Calculated properties

Crystal & Case & Theory & Remark & Log10 of the equilibrium fractional coverage by the intact molecule, ignoring reactions (250 °C) \\
\hline
amorphous SiO2 with 4.1 OH per nm² & bis(ethylcyclopentadienyl)ruthenium adsorbed on a full inhibitor layer of (3-aminopropyl)triethoxysilane (bound by APTES + H* → SiC7H18NO2* + C2H6O; 1.4 per nm²), less one molecule per cell,, 1.45 nm² cell, gas at 10 Pa & transition-state theory on rev-vdW-DF2//r2SCAN+rVV10 & not checked against measurements; one patch of a glass that a learned potential made; the slab has a lower form; with estimated vibrations & -4.8 \\